1. A15 SnTa$_3$: vdW-DF-cx (remark: doubtful: it includes the strain energy of another functional's geometry) formation enthalpy -0.03 eV per atom